Calculated properties

Compound & Space group & System & Functional & Remark & Result \\
\hline
Mg2O3V & Immm, orthorhombic & under uniaxial strain of -2% in the [010] direction & PBEsol+SOC & - & maximum local spin moment 2.316 μ_B; maximum on-site orbital magnetic moment (absolute value) 0.030 μ_B \\
ScBiFe2O6 & R3 & spins alternating (0001) planes & PBEsol & - & maximum local spin moment 3.419 μ_B; relative energy vs. the run started from ferromagnetic order -191.2 meV per Fe atom \\
K3FeO4 (potassium ferrate(V)) & I4/mmm, tetragonal & - & HSE03 & - & maximum local spin moment 3.170 μ_B \\
Mg2ZrMnN4 & P2/m & on the lattice of Mg2ZrTiN4 & HSE06 & - & maximum local spin moment 3.293 μ_B \\
AsHf6MnP & P-6, hexagonal & ferromagnetic & PBEsol & doubtful & maximum local spin moment 0.767 μ_B \\
Ag2Cu3Ru & P3m1, trigonal & -1.2% equibiaxial strain in (0001) & r²SCAN-L & doubtful & maximum local spin moment 0.753 μ_B \\
HfTiVSe6 & Cm & +3% uniaxial strain along [010], other dimensions held & HSE06+D3(BJ) & - & maximum local spin moment 1.755 μ_B \\
BiMn2Na3O6 & C2, monoclinic & +2.25% equibiaxial strain in (001) & mBJ & - & maximum local spin moment 3.578 μ_B \\